| crystal | symmetry | method | E_rel (reference: P-4m2 ordering, 22% unlike pairs) [meV/atom] |
|---|---|---|---|
| Al2PAs | Pmm2 | GFN1-xTB (tight binding) | -6.117 |